Computed values

HSE06 hybrid DFT gives the Hg_{Mg} defect in MgO [Fm-3m, #225] (charge -1, spin 1/2, about Oh symmetry, nucleus: Hg with 6 O at 2.36 Å, part of the defect and with the most spin) (remark: the isotropic part lacks core polarization) a ¹⁹⁹Hg principal hyperfine constant A_1 (smallest in magnitude) of 25292 MHz, a ¹⁹⁹Hg principal hyperfine constant A_2 (middle in magnitude) of 25292 MHz and a ¹⁹⁹Hg hyperfine tensor eigenvalue of largest absolute value of 25292 MHz.